Calculated properties

Y3CoAl3Sn2 in P-62m, hexagonal, (10-10) surface, 6.2 Å film / r²SCAN+rVV10 / calculated bandgap: 0.0 eV
KPbBi in P63mc, hexagonal / PET-OMAD-S (machine-learned potential) / elastic modulus C44: 11.32 GPa / VRH Poisson's ratio: 0.276 / polycrystalline longitudinal sound velocity: 2.171 km s⁻¹ / transverse acoustic velocity v_T in polycrystalline form: 1.207 km s⁻¹ / Debye temperature from elastic constants: 118.1 K
SrPdZnSn2 in P4/nmm / r²SCAN+D3(BJ) / calculated bandgap: 0.0 eV
CsI2Br in Pnma, neutral Br interstitial, 32-atom cell, from the pure elements / PBEsol (remark: doubtful: the cell, or its vacuum, may be too small for this result) / defect formation energy: 0.0 eV
Hf2Au8Zn in C2/m, monoclinic, neutral native Zn interstitial, 33-atom cell / r2SCAN / DOS within ~0.4 eV of E_F: 0.329 states/eV per atom
ZrTi4Mn in C2/m, monoclinic, (010) surface, 8.9 Å film / LDA (remark: doubtful: it includes the strain energy of another functional's geometry) / γ_surf: 2.0 J m⁻²
La2STe2 in Cmc21, orthorhombic, Bi substituting for Te (10-fold site), 1 in 12 / r2SCAN / total magnetization of the cell: 1 Bohr magnetons / largest on-site spin moment: 0.437 Bohr magnetons
V3Se2S2 in Cm / HSE06 (remark: doubtful: the cells may be in different spin or electronic states, so their differences needn't come from the stated change) / total magnetic moment per atom: 0.3 μB/atom
Ru2PtCuAl2 in Cmmm, orthorhombic, neutral missing Al atom, 24-atom cell, from the pure elements / HSE06 (remark: doubtful: it includes the strain energy of another functional's geometry) / defect formation energy: 4.9 eV
Y2Pd6B in R-3m, rhombohedral, (0001) surface, 4.6 Å film / HSE12s / DOS within ~0.2 eV of E_F: 0.279 states/eV per atom
Hf3ZrN in Pm-3m, neutral Zr vacancy, 35-atom cell / PBEsol / DOS within ~0.4 eV of E_F: 0.805 states/eV per atom
L12 Fe3Ga in Pm-3m, cubic, vanadium substituting for Fe, 1 in 24 / r2SCAN (remark: doubtful: it includes the strain energy of another functional's geometry) / ΔE_sub: 0.4 eV
Nb2CuZn3 in P63/mmc, hexagonal / r2SCAN / calculated bandgap: 0.0 eV
Ti3TaNb2Ru6 in P-3m1, trigonal, (10-10) surface, 3.8 Å film / r2SCAN / γ_surf: 2.6 J m⁻²
CoPtNi3Al3 in P4mm, (110) surface, 8.0 Å film / HSE06 / DOS within ~0.2 eV of E_F: 0.349 states/eV per atom
Hf2ZnC in P63/mmc, hexagonal, B substituting for C, 1 in 8 / vdW-DF-cx / DOS within ~0.4 eV of E_F: 0.625 states/eV per atom
GdCo4B in P6/mmm, hexagonal, neutral missing Gd atom (20-fold site), 36-atom cell / PBEsol / DOS within ~0.4 eV of E_F: 1.123 states/eV per atom / spin polarization ratio near the Fermi energy: -44.89 % / largest on-site spin moment: 6.851 Bohr magnetons
CoCu7Al2 in Pm, monoclinic / EAM (force field) / transverse acoustic velocity v_T in polycrystalline form: 1.917 km s⁻¹ / Debye temperature from elastic constants: 275.6 K
rutile vanadium(IV) oxide, Se substituting for O, 25% Se / HSE06 / DOS within ~0.4 eV of E_F: 0.076 states/eV per atom / spin polarization ratio near the Fermi energy: 84.59 % / total magnetization of the cell: 2 Bohr magnetons / largest on-site spin moment: 0.920 Bohr magnetons
UMoC2 in Pnma, orthorhombic, (100) surface, 11.2 Å film / r²SCAN+D3(BJ)-ATM / DOS within ~0.2 eV of E_F: 1.101 states/eV per atom
YRh4Ga2Al in R-3m, rhombohedral, neutral missing Rh atom (11-fold site), 32-atom cell / r2SCAN / DOS within ~0.4 eV of E_F: 0.306 states/eV per atom
RbNa2AcI6 in R3, rhombohedral, neutral missing Na atom (site 2 of 2), 30-atom cell / PBEsol / total magnetization of the cell: 0.955 Bohr magnetons / largest on-site spin moment: 0.135 Bohr magnetons
ScAlTiO5 in Cmc21, orthorhombic, Cl substituting for O (site 1 of 5), 1 in 30 / DD-RSH-CAM (remark: doubtful) / calculated largest energy gap near the Fermi level: 4.063 eV
MnFeAs in P-62m, hexagonal, P substituting for As (next to 6 Fe and 3 Mn), 1 in 9 / PBEsol / lattice constant a: 6.169 Å / c: 3.341 Å / mean distance between the dopant and its 9 nearest neighbours: 2.287 Å / lattice volume change on a per-atom basis: -1.467 %
SrRh2Zn in R-3m, rhombohedral / PET-MAD-S 1.6 (machine-learned potential) / E_f: -0.4 eV/atom
TiPt4Au4 in Cm, monoclinic / HISS / DOS within ~0.4 eV of E_F: 0.242 states/eV per atom
Sr2SCl2 in C2/m, monoclinic / r²SCAN+D3(BJ) / cell volume per atom: 30 Å^3/atom
Co2FeSi in P4/mmm, Ni substituting for Fe, 1 in 8 / r2SCAN / DOS within ~0.4 eV of E_F: 0.324 states/eV per atom / spin polarization ratio near the Fermi energy: 5.73 % / total magnetization of the cell: 41.8 Bohr magnetons / largest on-site spin moment: 2.984 Bohr magnetons
MgCd3Se2Te2 in P3m1, trigonal, neutral missing Mg atom (next to 3 Se and 1 Te), 48-atom cell, from the pure elements / r²SCAN+D3(BJ)-ATM / defect formation energy: 4.9 eV
HfZrGa2 in I41md, tetragonal, (110) surface, 6.8 Å film / TM (remark: doubtful: it includes the strain energy of another functional's geometry) / γ_surf: 2.0 J m⁻²
SrIrBN in P4/nmm / PBEsol (remark: without LO-TO splitting) / highest optical phonon frequency at Γ: 1231 cm⁻¹
CdI2, Hg substituting for Cd in a sheet, 1 in 12 / HSE06 / electron affinity: 4.2 eV